First-principles data

* cubic Al3 S3 Se1 (I4̄3m), (1 0 0) surface plane: DFT (r2SCAN) r2SCAN molecular adsorption energy of H₂O -0.70 eV